Computed values

At the PBEsol ΔSCF on r2SCAN+rVV10 geometries level, a surface Hf atom (bonded to 6 O, and to O of the adsorbate; 3.1 Å below the adsorbate-free surface's top heavy atom) beside reacted BuPO3H2 (split into C4H10O3P (on Hf) and H (on O)) on amorphous HfO2 with 6.7 OH groups/nm² (coverage 0.42 × 10¹⁴ cm⁻²) (remark: its lab check passed, but had no case like this; one small patch, and a learned potential made the glass; other products may be lower; less sure for a transition metal in a compound) shows a Hf 4f7/2 BE shift from the substrate signal of 0.46 eV.
At the DD-PBE0 on HSE06 geometries level, an Ir_Ga center in zincblende AsGa (charge +1, spin 1/2, about C3v symmetry, nucleus: As with 4 Ga at 2.45 to 2.46 Å, 6.14 Å from the atom with the most spin, mean of 3 alike) (remark: sensitive to the k-mesh) shows a ⁷⁵As NQCC of 14.2 MHz and a Voronoi atomic spin population ρ of 0.016 electrons.
At the HSE06 on r2SCAN geometries level, a Zn atom (bonded to 5 O; to 4 O without the defect; 3.85 Å from the defect) at interstitial H (charge -1; as H on metal; nearest metals Zn at 1.6 Å, Zn at 1.6 Å, Ga at 2.7 Å, Ga at 3.0 Å and Ga at 3.4 Å) in amorphous Ga-Zn oxide (Ga:Zn = 1:1) (remark: such values missed their lab check; a learned potential made the glass; usually not the lowest form at this charge; includes a lasting rearrangement of the glass) shows a QCC C_Q for Zn-67 of 21.5 MHz.
At the r2SCAN+rVV10//rev-vdW-DF2 level, the reaction CHNH2* → CHNH* + H* on Al/Ru-terminated RuAl(110) (remark: the same calculation in rev-vdW-DF2 missed its lab check; the slab's lower magnetic state isn't used) shows a forward activation barrier from the adsorbed reactant of 0.96 eV.